| Compound | Space group | Case | Theory | Result |
|---|---|---|---|---|
| Ti3Ru | Cmcm | - | sX-LDA | density of states within about 0.2 eV of the Fermi level 0.738 states/eV per atom |
| CuPSe | Pmn21 | - | optB86b-vdW | density of states within about 0.2 eV of the Fermi level 0.412 states/eV per atom |
| LaAu2ZnGe | I-4m2 | - | DFT-HSE06 | density of states within about 0.2 eV of the Fermi level 0.339 states/eV per atom |
| hexagonal Zr3CoPtNiAl3 | P-6 | - | DFT-r2SCAN | density of states within about 0.2 eV of the Fermi level 0.430 states/eV per atom |
| D022 VAl3 | - | +0.8% uniaxial strain along [100] | DFT (LDA) | density of states within about 0.2 eV of the Fermi level 0.250 states/eV per atom; mean Fermi velocity 2.000 10⁵ m/s; energy relative to the unstrained cell 0.554 meV/atom; uniaxial stress, positive in tension 1.583 GPa |
| OsB2 | P63/mmc | - | DFT-HSE06 | density of states within about 0.2 eV of the Fermi level 0.251 states/eV per atom |
| V5Ag | Cmmm | - | optB88-vdW | density of states within about 0.2 eV of the Fermi level 0.959 states/eV per atom |
| rhombohedral MgZr2C | R3m | - | optB86b-vdW | density of states within about 0.2 eV of the Fermi level 0.706 states/eV per atom; mean Fermi velocity 2.905 10⁵ m/s |
| tetragonal YAu2Ge2 | I4/mmm | on the lattice of YPd2Ge2 | WC | density of states within about 0.2 eV of the Fermi level 0.236 states/eV per atom |
| orthorhombic YWO4 | Cmmm | -2% biaxial strain in the (001) plane | AM05 | density of states within about 0.2 eV of the Fermi level 0.396 states/eV per atom |
| TiRuAl2 | Fm-3m | on the lattice of TiAgAl2 | DFT (LDA) | density of states within about 0.2 eV of the Fermi level 1.389 states/eV per atom; mean Fermi velocity 2.066 10⁵ m/s; largest spin moment on one atom 0.002 μB |
| rhombohedral Pd3S2 | R32 | - | DFT-PBEsol | density of states within about 0.2 eV of the Fermi level 0.335 states/eV per atom |
| tetragonal Rh2LiSi2 | P4/mbm | on the lattice of Rh2PdSi2 | DFT-r2SCAN | density of states within about 0.2 eV of the Fermi level 0.217 states/eV per atom |
| Zr2WC2 | R3m | - | DFT-HSE06 | density of states within about 0.2 eV of the Fermi level 0.240 states/eV per atom |
| IrCu3 | Pmmm | on the lattice of IrRh3 | AM05 | density of states within about 0.2 eV of the Fermi level 0.909 states/eV per atom; mean Fermi velocity 3.473 10⁵ m/s |
| trigonal Ni2In3 | P-3m1 | +2% biaxial strain in the (11-20) plane, other dimensions held | r2SCAN+rVV10 | density of states within about 0.2 eV of the Fermi level 0.317 states/eV per atom; energy relative to the unstrained cell 10.88 meV/atom; mean in-plane stress, positive in tension 4.785 GPa |